Computed values

Formula, Symmetry, Theory, Ba RMS displacement per axis at 0 K [Å], Ir RMS displacement per axis at 0 K [Å], O RMS displacement per axis at 0 K [Å]
Ba2Ir3O8, C2/m, DFT (r2SCAN), 0.037, 0.027, 0.055